Computed values

compound & system & theory & remark & ⁶⁷Zn quadrupolar coupling constant C_Q [MHz] & quadrupolar asymmetry \\
\hline
reduced-density amorphous InGaZnO4 (ρ = 5.24 g cm⁻³) & Zn atom (bonded to 4 O at 1.94 to 2.04 Å), defect-free, quenched sample 2 & r2SCAN & such values missed their lab check; a learned potential made the glass; the sign means little, as η is near 1 & -13.3 & 0.93 \\